## surface reaction SiN_ads → N_ads + Si_ads on the mixed Ni–Si termination of NiSi(111)
harmonic transition-state theory on optB88-vdW//rev-vdW-DF2 results
remark: the same calculation in rev-vdW-DF2 missed its lab check on barriers; a lower minimum than the products' lies just after the saddle
log10 of the backward rate constant in site⁻¹ s⁻¹ at 300 °C and unit coverages: 2.9

## cyclo[CH$_2$CH$_2$CH$_2$CH$_2$CH$_2$CH$_2$]* → cyclo[CH$_2$CH$_2$CH$_2$CH$_2$CH$_2$CH]* + H* on Ru(10$\bar{1}$1)
harmonic transition-state theory on RPBE//rev-vdW-DF2 results
log10 of the backward rate constant in site⁻¹ s⁻¹ at 300 °C and unit coverages: 8.7
log10 of the reactive sticking coefficient at 300 °C: -11.2

## reaction MoO$_2$Cl$_2$* + Si* → MoO$_2$Cl* + SiCl* on Mo(110) precovered with 16.9 Si per nm², 1.12 nm² cell
harmonic transition-state theory on rev-vdW-DF2 results
remark: this method missed its lab check on clean surfaces' barriers; the surface itself rearranges
log10 of the backward rate constant in site⁻¹ s⁻¹ at 300 °C and unit coverages: -1.5

## cleavage of hydrogen from surface-bound CH$_3$NH, with CH$_2$NH and H both staying adsorbed, on TaSi$_2$(10$\bar{1}$2) terminated by silicon
harmonic transition-state theory on r²SCAN+rVV10//rev-vdW-DF2 results
remark: the same calculation in rev-vdW-DF2 missed its lab check on barriers; the surface itself rearranges
log10 of the backward rate constant in site⁻¹ s⁻¹ at 300 °C and unit coverages: 1.9